Simulation summary

clean Si(001)-(2×1), reaction GeH3C4H9(g) → GeH2C4H9* + H* (dissociative adsorption) at facing atoms of two dimer rows (bare Si and bare Si), 2.36 nm² cell by r2SCAN+rVV10 -> formed Ge-Si bond length in the final state (FS) 2.39 Å, formed H-Si bond length in the final state (FS) 1.50 Å